DFT results

compound; space group; case; theory; strain energy [meV/atom]; σ_uniaxial (tensile > 0) [GPa]
ordered In0.5Ga0.5P; No. 156; ε = +1.6% along [0001], all other strain components zero; GFN1-xTB (tight binding); 2.796; 2.283